Calculated properties

1. Ta2Mo2O11 (space group R-3m): MACE-MPA-0+D3(BJ) (machine-learned potential) atomic volume 17 Å³/atom
2. niobium tantalum nitride Nb2TaN3 (space group P-6m2): r2SCAN atomic volume 11 Å³/atom
3. Sr4ICl7 (space group Pm): vdW-DF-cx atomic volume 27 Å³/atom
4. hafnium zirconium titanium silicide Hf2Zr3Ti3Si8 (space group Pmm2), at p = 9 GPa: PBEsol atomic volume 15 Å³/atom
5. intermetallic CoAl3 (space group Pm-3m), [111] axis strained uniaxially by -1.5%: MEAM (force field) atomic volume 14 Å³/atom
6. lithium tin arsenide LiSn2As2 (space group R-3m): LDA atomic volume 22 Å³/atom
7. GeSc2Se2Te2 (space group Imm2): MACE-MPA-0 (machine-learned potential) atomic volume 27 Å³/atom
8. indium gallium aluminum antimonide InGaAlSb3 (space group P3m1): PET-MAD-S 1.6+D3(BJ) (machine-learned potential) atomic volume 31 Å³/atom
9. intermetallic RhPtPb4 (space group Cmme), [100] axis strained uniaxially by +1%: PBE atomic volume 24 Å³/atom
10. In3PAs2 (space group Imm2): LDA atomic volume 27 Å³/atom
11. Mg2SSe (space group Cm): PBE atomic volume 25 Å³/atom
12. strontium zirconium hafnium oxide Sr2ZrHfO6 (space group Amm2): PBEsol atomic volume 14 Å³/atom